Calculated properties

Crystal; Symmetry; Functional; Imaginary part of the interband dielectric function at 0.5 eV; Imaginary part of the interband dielectric function at 0.75 eV; Imaginary part of the interband dielectric function at 1 eV; Imaginary part of the interband dielectric function at 1.25 eV; Imaginary part of the interband dielectric function at 1.5 eV; Imaginary part of the interband dielectric function at 2 eV
LaPt2Al; P63/mmc; r2SCAN meta-GGA; 66; 43; 34; 24; 17; 10
Y₂ZrAlN; P4/mmm; r2SCAN meta-GGA; 1.1; 3.5; 5.4; 12; 18; 26